Calculated properties

Calculations on the Hg(Ag) defect in tetragonal AgTa2Sb3 (P-4m2, no. 115) (on 1 of 4 sublattice sites) with PBEsol yield a density of states within about 0.4 eV of the Fermi level of 0.447 states/eV per atom.
With PBE, we obtain for a neutral C vacancy (next to 3 Si and 1 Ta) in TaSiC2 (P63mc) (32-atom cell) a density of states within about 0.4 eV of the Fermi level of 0.403 states/eV per atom.
With PBE, we obtain for N substituting for C in Ag2Mg2CO (R3m) (under -0.8% of biaxial strain in the (0001) plane (on the ordered crystal's own axes), 1 in 4) a density of states within about 0.4 eV of the Fermi level of 0.270 states/eV per atom.
With r2SCAN+D3(BJ)-ATM, we obtain for triclinic Hf3Zr4ON6 (P1, no. 1) (large pair separation) a density of states within about 0.4 eV of the Fermi level of 0.311 states/eV per atom.
Calculations on the Au(Cu) defect (8-fold site) in CaCu5-type LaCu5 (10% Au substitution) with LDA (VWN) yield a density of states within about 0.4 eV of the Fermi level of 0.588 states/eV per atom.
With PBE, we obtain for hexagonal Be3La2AsP3 (P-6m2, no. 187) a density of states within about 0.4 eV of the Fermi level of 0.213 states/eV per atom.
With PBEsol, we obtain for trigonal Ti3Ta3Ru4Cu2 (P-3m1, no. 164) a density of states within about 0.4 eV of the Fermi level of 0.606 states/eV per atom.
With PBEsol, we obtain for the Ag(Ru) defect in tetragonal RuFe2Pt (P4/mmm, no. 123) (on 1 of 8 sublattice sites) a density of states within about 0.4 eV of the Fermi level of 1.014 states/eV per atom, a net spin moment of the cell of 0.002 μB and a largest spin moment on one atom of 2.578 μB.
With r²SCAN, we obtain for a neutral Ir vacancy in IrPdGe (P4/nmm) (24-atom cell) a density of states within about 0.4 eV of the Fermi level of 0.560 states/eV per atom.
With SCAN, we obtain for cubic copper diselenide (CuSe2) (Pa-3, no. 205) a density of states within about 0.4 eV of the Fermi level of 0.565 states/eV per atom.
Calculations on the N(i) (q = 0) defect in WC-type molybdenum monocarbide (36 atoms per supercell) with PW91 yield a density of states within about 0.4 eV of the Fermi level of 0.228 states/eV per atom.
Calculations on tetragonal HfZr2N3 (I4/mmm, no. 139) with PBE+rVV10L yield a density of states within about 0.4 eV of the Fermi level of 0.308 states/eV per atom.
Calculations on monoclinic RuRhO4 (P2_1/c, no. 14) with r2SCAN+rVV10 yield a density of states within about 0.4 eV of the Fermi level of 0.491 states/eV per atom.
Calculations on Nb3Rh (Pm-3n) with PBE yield a density of states within about 0.4 eV of the Fermi level of 0.917 states/eV per atom.
Calculations on the Al(Cu) (q = 0) defect in orthorhombic NiCuAl (Imm2, no. 44) (27 atoms per supercell) with PBE yield a density of states within about 0.4 eV of the Fermi level of 0.428 states/eV per atom.
With PBEsol, we obtain for the Cu(Ru) defect in tetragonal LaRu2Al2B (P4/mmm, no. 123) (on 1 of 8 sublattice sites) a density of states within about 0.4 eV of the Fermi level of 0.472 states/eV per atom.
With AM05, we obtain for the V(W) (q = 0) defect (site 1 of 2) in hexagonal ordered W0.8Mo0.2N (P-6m2, no. 187) (40 atoms per supercell) a density of states within about 0.4 eV of the Fermi level of 0.401 states/eV per atom.
Calculations on Cr substituting for Ir in IrO2 (P42/mnm) (1 in 8) with r²SCAN yield a density of states within about 0.4 eV of the Fermi level of 0.401 states/eV per atom and a spin polarisation near the Fermi level of 3.98 %.
With PBE, we obtain for the V(Cd) (q = 0) defect in hexagonal CdZn5 (P-6m2, no. 187) (24 atoms per supercell) a density of states within about 0.4 eV of the Fermi level of 0.293 states/eV per atom.
Calculations on the Au(Pt) defect (next to 2 Ag, 4 Al, 4 Cu and 2 Pt) in monoclinic Pt5AgCu3Al3 (P2/m, no. 10) (10% Au substitution) with PBE yield a density of states within about 0.4 eV of the Fermi level of 0.252 states/eV per atom.
Calculations on orthorhombic Cd3SnS4 (Cmmm, no. 65) with PBE (remark: doubtful: the average over energy may be far from the value at the Fermi level itself, and can even change the other way) yield a density of states within about 0.4 eV of the Fermi level of 0.117 states/eV per atom.
With PBE, we obtain for trigonal Hf2TiCN2 (P3m1, no. 156) a density of states within about 0.4 eV of the Fermi level of 0.294 states/eV per atom.
Calculations on the (11-20) surface of MnSb (P63/mmc) (8.0 Å film) with PBEsol yield a density of states within about 0.4 eV of the Fermi level of 0.779 states/eV per atom, a spin polarisation near the Fermi level of -22.56 % and a largest spin moment on one atom of 3.399 μB.
With r²SCAN, we obtain for the V(Pd) (q = 0) defect (11-fold site) in trigonal Pd6GeSi2 (P31m, no. 157) (27 atoms per supercell) a density of states within about 0.4 eV of the Fermi level of 0.220 states/eV per atom.
With LDA, we obtain for In3Ga2AsSb4 (R3m) a density of states within about 0.4 eV of the Fermi level of 0.086 states/eV per atom.
With LDA, we obtain for Pb substituting for In (next to 4 As and 2 P) in In3P2As (I4/mmm) (6.67% Pb) a density of states within about 0.4 eV of the Fermi level of 0.505 states/eV per atom.
With PBE+D3(BJ), we obtain for C substituting for N in NaBa3N (P63/mmc) (1 in 6) a density of states within about 0.4 eV of the Fermi level of 0.754 states/eV per atom.
Calculations on monoclinic ordered Hf0.5Zr0.5MoS4 (Pm, no. 6) with r2SCAN+D3(BJ) (remark: doubtful) yield a density of states within about 0.4 eV of the Fermi level of 0.150 states/eV per atom.
Calculations on AlB2-type titanium diboride with RPBE yield a density of states within about 0.4 eV of the Fermi level of 0.134 states/eV per atom.
Calculations on Zn substituting for Al in AlCu (R-3m) (1 in 16) with PBE+D3 yield a density of states within about 0.4 eV of the Fermi level of 0.310 states/eV per atom.
Calculations on monoclinic Ta2NbAl9 (C2/m, no. 12) with PBE yield a density of states within about 0.4 eV of the Fermi level of 0.164 states/eV per atom.
With PBEsol, we obtain for tetragonal MnPtNi6 (P4/mmm, no. 123) a density of states within about 0.4 eV of the Fermi level of 1.372 states/eV per atom, a spin polarisation near the Fermi level of -22.77 % and a largest spin moment on one atom of 2.990 μB.